Calculations on (Sc, H)-codoped Pbcn HfO2 with 3.12% of the cations replaced by Sc and 1.56% of the anions by H (stress-free, one quasi-random Hf31ScO63H cell) with HSE06 on r²SCAN+rVV10 geometries (remark: not checked against measurements) yield a calculated band gap (counting any defect levels) of 6.40 eV.
Calculations on wurtzite Al0.67Sc0.33N with P on 2.08% of the anion sites (stress-free, one quasi-random Al32Sc16PN47 cell) with HSE06 on r²SCAN+rVV10 geometries (remark: this method missed its lab check) yield a calculated band gap (counting any defect levels) of 3.85 eV.
With HSE06 on r²SCAN+rVV10 geometries, we obtain for polar orthorhombic (Pca21) HfO2 with Lu on 6.25% of the cation sites and compensating vacancies on 1.56% of the O sites (clamped to the polar phase's (111) plane at +2% biaxial strain, in its own lowest orientation, one quasi-random Hf30Lu2O63 cell) (remark: not checked against measurements) a calculated band gap (counting any defect levels) of 5.05 eV.
With DFT-LDA, we obtain for zinc blende GaN with Be on 16.7% of the cation sites and Ti on 16.7% of the cation sites (stress-free, one quasi-random Ga32Be8Ti8N48 cell) (remark: the same calculation in HSE06 missed its lab check) a calculated band gap (counting any defect levels) of 2.13 eV.
With HSE06 on r²SCAN+rVV10 geometries, we obtain for rock-salt CaO with 1 Be for Ca in 16 formula units (stress-free, space group R3m) (remark: not checked against measurements) a calculated band gap of 5.46 eV.
With DFT-LDA, we obtain for Fe-doped layered hexagonal GaN (8.33% of cation sites, layers held flat) (stress-free, one quasi-random Ga44Fe4N48 cell) (remark: the same calculation in HSE06 missed its lab check) a calculated band gap (counting any defect levels) of 0.37 eV.
With HSE06 on r²SCAN+rVV10 geometries, we obtain for cubic zinc-blende Zn0.67Mg0.33O with Y substituted on 12.5% of the cation sites and 6.25% of the cation sites left vacant for charge compensation (stress-free, one quasi-random Zn23Mg16Y6O48 cell) (remark: this method missed its lab check) a calculated band gap (counting any defect levels) of 3.36 eV.
With HSE06 on r²SCAN+rVV10 geometries, we obtain for wurtzite Al0.67Sc0.33N with Zn on 2.08% of the cation sites and Si on 2.08% of the cation sites (stress-free, one quasi-random Al30Sc16SiZnN48 cell, uniform polarization reversal through the layered hexagonal structure) a calculated band gap (at the transition state) of 2.99 eV.
Calculations on perovskite SrZrO3 with 1 N_O and 1 F_O substitutions in 8 formula units (lowest arrangement found, stress-free, space group P1) with HSE06 on r²SCAN+rVV10 geometries (remark: not checked against measurements) yield a calculated band gap of 4.63 eV.
Calculations on ZB GaN containing 8.33% calcium and 8.33% tin (cation basis) (stress-free, one quasi-random Ga40Ca4Sn4N48 cell) with r²SCAN (remark: the same calculation in HSE06 missed its lab check) yield a calculated band gap (counting any defect levels) of 1.29 eV.
Calculations on monolayer Al2Se2Te in the α-In2Se3 structure with atomic sequence Se–Al–Se–Al–Te from bottom to top (the polar form is the one with its fourfold metal below, in the reversed form with its fourfold metal above, on the polar form's lattice) with r²SCAN+rVV10 (remark: not checked against measurements) yield a calculated band gap of 2.35 eV.
With HSE06 on r²SCAN+rVV10 geometries, we obtain for layered hexagonal (held flat) Al0.75Sc0.25N with Be on 8.33% of the cation sites and O on 8.33% of the anion sites (stress-free, one quasi-random Al32Sc12Be4N44O4 cell) (remark: this method missed its lab check) a calculated band gap (counting any defect levels) of 3.20 eV.
Calculations on Ti-substituted Pca2₁ ZrO2, 12.5% of cation sites ((111) film at +2% biaxial strain, one quasi-random Zr28Ti4O64 cell, uniform polarization reversal with the polar and spacer layers swapping roles) with HSE06 on r²SCAN+rVV10 geometries (remark: the polar phase is strongly distorted; the band's highest image may be no saddle) yield a calculated band gap (at the transition state) of 4.79 eV.
With HSE06 on r²SCAN+rVV10 geometries, we obtain for Cd-doped layered hexagonal ZnO (25% of cation sites, layers held flat) (clamped to the wurtzite phase's (0001) plane at +3% biaxial strain, one quasi-random Zn36Cd12O48 cell) (remark: this method missed its lab check) a calculated band gap (counting any defect levels) of 2.25 eV.
With HSE06 on r²SCAN+rVV10 geometries, we obtain for the AbbA BccB stacking configuration of a parallel GaS bilayer (under a vertical pressure of 4 GPa, sites lettered from the bottom, anions in capitals) (remark: not checked against measurements) a calculated band gap of 2.55 eV.
Calculations on Zn-Hf co-doped h-BN-like GaN (16.7% Zn, 16.7% Hf of cation sites), constrained to be planar (clamped to the wurtzite phase's (0001) plane at -2% biaxial strain, one quasi-random Ga32Zn8Hf8N48 cell) with r²SCAN (remark: the same calculation in HSE06 missed its lab check) yield a calculated band gap (counting any defect levels) of 1.72 eV.
Calculations on (Zn, Sn)-codoped GaN in the rocksalt structure (4.17% and 4.17% of cation sites, respectively) (stress-free, one quasi-random Ga44Zn2Sn2N48 cell) with DFT-LDA (remark: the same calculation in HSE06 missed its lab check) yield a calculated band gap (counting any defect levels) of 0.31 eV.
Calculations on wurtzite GaN with Li on 2.08% of the cation sites and Ti on 4.17% of the cation sites (stress-free, one quasi-random Ga45Ti2LiN48 cell) with HSE06 on r²SCAN+rVV10 geometries (remark: this method missed its lab check) yield a calculated band gap (counting any defect levels) of 2.91 eV.
With HSE06 on r²SCAN+rVV10 geometries, we obtain for HfO2 in the polar orthorhombic Pca2_1 structure with Y replacing 12.5% and Ti replacing 6.25% of the cations, charge-balanced by vacancies on 3.12% of the O sites (stress-free, one quasi-random Hf26Y4Ti2O62 cell) (remark: not checked against measurements; the polar phase is strongly distorted) a calculated band gap (counting any defect levels) of 4.59 eV.
With HSE06 on r²SCAN+rVV10 geometries, we obtain for Si-Ti co-doped m-ZrO2 (P21/c), 6.25 cat% Si and 6.25 cat% Ti (stress-free, one quasi-random Zr28Si2Ti2O64 cell) (remark: not checked against measurements; the monoclinic phase is strongly distorted) a calculated band gap (counting any defect levels) of 4.74 eV.
Calculations on Hf0.5Zr0.5O2:(Ga,F) in the polar Pca2₁ phase, 3.12% cation-site Ga and 1.56% anion-site F (stress-free, one quasi-random Zr16Hf15GaO63F cell) with HSE (remark: not checked against measurements) yield a calculated band gap (counting any defect levels) of 5.72 eV.
Calculations on a perovskite SrZrO3 supercell of 8 formula units with 2 Sr replaced by Nd and another 1 Sr removed (lowest arrangement found, stress-free, space group Pm) with HSE06 on r²SCAN+rVV10 geometries (remark: not checked against measurements; 4f levels left out) yield a calculated band gap of 5.42 eV.
Calculations on perovskite SrZrO3 with 1 Al_Zr and 1 Nb_Zr substitutions in 8 formula units (lowest arrangement found, stress-free, space group P-1) with HSE06 on r²SCAN+rVV10 geometries (remark: not checked against measurements) yield a calculated band gap of 4.34 eV.
Calculations on vacancy-compensated Sr-doped Pca2₁ Hf0.5Zr0.5O2, Sr on 3.12% of cation sites and vacancies on 1.56% of O sites ((001) film at -3% biaxial strain, one quasi-random Zr16Hf15SrO63 cell, uniform polarization reversal with the polar and spacer layers swapping roles) with HSE06 on r²SCAN+rVV10 geometries yield a calculated band gap (at the transition state) of 5.36 eV.